DFT results

Calculations on Sr₂CaV₂O₇ (Amm2, no. 38) with DFT-r2SCAN yield a mean distance from Ca to its 9 nearest neighbours of 2.640 Å.